First-principles data

Q: What does PBEsol on r2SCAN+rVV10 geometries give for a vacancy of O at the 180° domain wall on (010) in polar orthorhombic (Pca21) HfO2 (with the tetragonal pattern reversed and the polar layers in register, which is locally Pbca, at -2% biaxial strain across the polar axis, charge 0, defect at (0.25, 0.75, 0.25) of the non-polar parent's cell, 3-fold O site, one defect per 52 Å² of wall) (remark: not checked against measurements)?
A: The binding energy to the wall (positive if they attract) is 0.018 eV and the size of its energy difference between the two domains is 0.001 eV.